DFT results

Compound, Method, Remark, Result
Fm-3m ThO2(110) on Ia-3 Pr2O3(110), r2SCAN+rVV10, -, W_sep 2.67 J/m^2; shortest interatomic distance across the interface 2.30 angstrom; interface dipole (ID) 0.454 eV
cubic LiCl (100) on a tetragonal Pb2ZrTiO6 (110) [perovskite (100)] substrate, r2SCAN+rVV10, -, W_sep 0.603 J/m^2; shortest interatomic distance across the interface 1.93 angstrom; interface dipole (ID) -0.0333 eV
Fm-3m Au(100) on R-3m CuGaO2(01-12), r2SCAN+rVV10, this method failed a lab check: work of separation, W_sep 1.16 J/m^2
Pnma Pd3B(001) on F-43m ZnS(110), r2SCAN+rVV10, this method failed a lab check: work of separation, W_sep 1.37 J/m^2
bcc Cs (110) on a tetragonal NbAs (101) substrate, r2SCAN+rVV10, -, W_sep 1.25 J/m^2; shortest interatomic distance across the interface 3.27 angstrom; contact potential difference Φ(Cs) − Φ(NbAs) -3.20 eV
"face-centered cubic Pt (111) on a TaN (11-20) (P-6m2) substrate, fit 3", r2SCAN+rVV10, -, W_sep 4.36 J/m^2; shortest interatomic distance across the interface 2.06 angstrom; contact potential difference Φ(Pt) − Φ(TaN) 1.15 eV
tetragonal Sr2Nb5O9 (001) on a cubic SrO (100) substrate, r2SCAN+rVV10, this method failed a lab check: work of separation, W_sep 1.10 J/m^2
I41/amd TiO2(112) on F-43m ZnSe(110), r2SCAN+rVV10, -, W_sep 0.274 J/m^2; shortest interatomic distance across the interface 1.90 angstrom; interface dipole (ID) -0.172 eV